the gas-phase dissociative electron attachment e⁻ + Ir(allyl)(CO)2 → Ir(CO)2 + allyl⁻ was studied in ωB97M-V//ωB97X-D3(BJ) (remark: not checked against measurements), where its thermochemical threshold energy at 0 K equals 2.87 eV. Within PBE0-D3(BJ)//ωB97X-D3(BJ), electron-impact dissociative attachment of RuH2Cl gas forming RuH2 and Cl⁻ (remark: not checked against measurements; a species has a lower, rearranged form) is found to have a thermochemical threshold energy at 0 K of -0.14 eV. electron-impact dissociative attachment of AsCl2(NCO) gas forming AsCl(NCO) and Cl⁻ was studied in PBE0-D3(BJ)//ωB97X-D3(BJ) (remark: not checked against measurements), where its thermochemical threshold energy at 0 K equals -0.35 eV. Within ωB97M-V//ωB97X-D3(BJ), the gas-phase dissociative electron attachment e⁻ + NbEtCl4 → NbCl4⁻ + C2H5 (remark: not checked against measurements) is found to have a thermochemical threshold energy at 0 K of -1.22 eV. Within B2GP-PLYP-D3(BJ)//ωB97X-D3(BJ), the gas-phase dissociative electron attachment e⁻ + IrBr(CO)2 → IrBr(CO)⁻ + CO (remark: not checked against measurements) is found to have a thermochemical threshold energy at 0 K of -0.68 eV. Within PBE0-D3(BJ)//ωB97X-D3(BJ), dissociative electron capture by gaseous NbCl2 to give NbCl⁻ and atomic chlorine (remark: not checked against measurements; a ground state's spin is unsure) is found to have a thermochemical threshold energy at 0 K of 3.84 eV. the gas-phase dissociative electron attachment e⁻ + Y(vinyl)Cl2 → YCl2 + C2H3⁻ was studied in PBE0-D3(BJ)//ωB97X-D3(BJ) (remark: not checked against measurements), where its thermochemical threshold energy at 0 K equals 2.88 eV. the gas-phase dissociative ionization e⁻ + CoCp(CO)(N2) → Co(CO)(N2)⁺ + Cp + 2 e⁻ was studied in ωB97M-V//ωB97X-D3(BJ) (remark: not checked against measurements; a ground state's spin is unsure), where its thermochemical threshold energy at 0 K equals 9.43 eV. Within ωB97M-V//ωB97X-D3(BJ), the gas-phase dissociative electron attachment e⁻ + Si(NsBu2) → Si⁻ + NsBu2 (remark: not checked against measurements) is found to have a thermochemical threshold energy at 0 K of 2.52 eV. the gas-phase dissociative ionization e⁻ + GaMe(AsH3) → Ga(AsH3)⁺ + CH3 + 2 e⁻ was studied in ωB97M-V//ωB97X-D3(BJ) (remark: not checked against measurements), where its thermochemical threshold energy at 0 K equals 8.00 eV. Within PBE0-D3(BJ)//ωB97X-D3(BJ), gas-phase Al(OH)2⁺ production via e⁻ + Al(OH)3 → Al(OH)2⁺ + OH + 2e⁻ (remark: not checked against measurements; a structure keeps a stray imaginary mode) is found to have a thermochemical threshold energy at 0 K of 12.65 eV. Within CCSD(T)//ωB97X-D3(BJ), the gas-phase dissociative electron attachment e⁻ + RuO2Br → RuOBr + O⁻ (remark: not checked against measurements; some of this molecule's thresholds have a large triples correction; a ground state's spin is unsure) is found to have a thermochemical threshold energy at 0 K of 3.86 eV. Within r2SCAN-D4//ωB97X-D3(BJ), the gas-phase dissociative ionization e⁻ + AlMe2(GeH3) → AlMe2 + GeH3⁺ + 2 e⁻ (remark: not checked against measurements) is found to have a thermochemical threshold energy at 0 K of 10.98 eV. Within CCSD(T)//ωB97X-D3(BJ), the gas-phase dissociative ionization e⁻ + SnHCl → SnH + Cl⁺ + 2 e⁻ (remark: not checked against measurements) is found to have a thermochemical threshold energy at 0 K of 16.71 eV. Within CCSD(T)//ωB97X-D3(BJ), dissociative ionization of gaseous RhO(OH) into Rh(OH) + O⁺ + 2 e⁻ by electron impact (remark: not checked against measurements; some of this molecule's thresholds have a large triples correction) is found to have a thermochemical threshold energy at 0 K of 17.84 eV. Within PBE0-D3(BJ)//ωB97X-D3(BJ), the gas-phase dissociative electron attachment e⁻ + Rh(MeCp)(cod) → Rh(cod)⁻ + MeCp (cod: 1,5-cyclooctadiene) (remark: not checked against measurements; a ground state's spin is unsure) is found to have a thermochemical threshold energy at 0 K of 3.85 eV.